Simulation summary

| compound | system | functional | remark | log10 of the rate constant of crossing the barrier in s⁻¹ (from the adsorbed state, 300 °C) | log10 of the rate constant of crossing the barrier in s⁻¹ (from the adsorbed state, 400 °C) |
|---|---|---|---|---|---|
| (101) face of α-cristobalite (SiO₂) bearing 4.9 single silanols (≡Si–OH) per square nanometre | reaction O-H* + Ge2H6 → O-GeH3* + GeH4 (first ligand exchange; GeH3 = germyl), cell area 1.63 nm² | transition-state theory on HSE06-D3(BJ)//r2SCAN+rVV10 | r2SCAN+rVV10 missed its lab check on barriers | -5.3 | -2.8 |